## amorphous Ga2O3, O atom (neighbours Ga at 1.84 Å (which has 4 O), Ga at 1.88 Å (4 O), Ga at 2.04 Å (4 O); 2.99 Å from the defect) at an O vacancy holding one H (charge 0; as H on metal; the missing O was bonded to 3 Ga; nearest metals Ga at 1.8 Å, Ga at 1.9 Å, Ga at 2.1 Å, Ga at 3.1 Å and Ga at 3.3 Å)
r²SCAN results
remark: a learned potential made the glass; this form is never the stable one in HSE06
s contribution to the local spin moment in the PAW sphere: 0.015 electrons
spin-up minus spin-down p occupancy of the atom's PAW sphere: 0.070 electrons

## (Sc, Nb)-codoped t-ZrO$_{2}$ (P42/nmc) with dopants on 3.12% and 3.12% of cation sites, respectively, stress-free, Zr$_{30}$ScNbO$_{64}$ SQS supercell, one configuration
HSE06 results
remark: not checked against measurements
shortest lattice parameter of the pseudocubic cell: 5.070 angstrom
pseudocubic lattice parameter b$_{pc}$, with a$_{pc}$ ≤ b$_{pc}$ ≤ c$_{pc}$: 5.071 angstrom
largest pseudocubic lattice parameter: 5.201 angstrom

## scission of surface-bound CCCHCHC(C)CC into surface-bound CHCHCC and CCCC on Ru(10$\bar{1}$5)
RPBE//rev-vdW-DF2 results
activation energy (E$_{a}$) relative to the adsorbed reactant state: 1.50 eV

## hydroxylated α-Al$_{2}$O$_{3}$(0001) (15.3 bridging OH/nm²), intact adsorbed AlMe2F, adsorbate coverage of 0.73 per nm²
r²SCAN on r²SCAN+rVV10 geometries results
E$_{vac}$(with adsorbate) − E$_{vac}$(without adsorbate): 0.78 eV

## Nb(110) with 0.8 Cl/nm² on the terrace, etch step *NbCl + *Cl → NbCl2(g) (the Nb is an adatom, and takes Cl from the terrace), surface area of 1.23 nm² per cell
rev-vdW-DF2//r²SCAN+rVV10 results
remark: not checked against measurements; the open-shell product is less sure
desorption energy of the product molecule: 5.42 eV

## scission of the Si-N bond of Si(NHSiH$_{3}$)$_{3}$-NH$_{2}$ (a Si3N4 model cluster) by OH⁻ in aqueous solution, 1 M etchant, 3 more waters treated explicitly, associative channel
LC-ωPBE-D3(BJ)/SMD//B3LYP-D4 results
remark: this method missed its lab check; in ωB97M-V/SMD it lies below a neighboring minimum, so is no barrier from that side
free energy of the third transition state (Si-N bond breaking with hydrogen transfer) with respect to the isolated reactants at 25 °C: 16.6 kJ/mol

## amorphous oxide of Ga and Zn in the atomic ratio 1:1, O atom (neighbours Ga at 1.85 Å (which has 4 O), Zn at 2.02 Å (4 O), Zn at 2.05 Å (4 O), Zn at 2.15 Å (5 O); 2.3 Å from the defect) at interstitial H (charge 0; as H on metal; nearest metals Zn at 1.8 Å, Zn at 1.9 Å, Ga at 2.5 Å, Ga at 3.2 Å and Zn at 3.5 Å)
HSE06 on r²SCAN geometries results
remark: a learned potential made the glass; the structure isn't a minimum in HSE06; this form is never the stable one in HSE06
isotropic ¹⁷O hyperfine constant a$_{iso}$: -50.0 MHz
smallest-magnitude ¹⁷O A-tensor principal component: -18.0 MHz
principal ¹⁷O hyperfine coupling constant of intermediate magnitude: -18.0 MHz
largest-magnitude principal component of the oxygen-17 hyperfine interaction: -115 MHz

## AlN (aluminium nitride), Mn$_{i}$ defect
r²SCAN with HSE06 band edges results
remark: a lower state may be missing; less sure for a partly filled d or f shell; the host's gap may be too narrow
(+2/+1) CTL above the VBM: 2.61 eV
(+2/+1) CTL below the CBM: 2.99 eV
(+1/0) CTL above the VBM: 4.68 eV
(+1/0) CTL below the CBM: 0.92 eV
(0/−1) CTL above the VBM: 5.07 eV
(0/−1) CTL below the CBM: 0.53 eV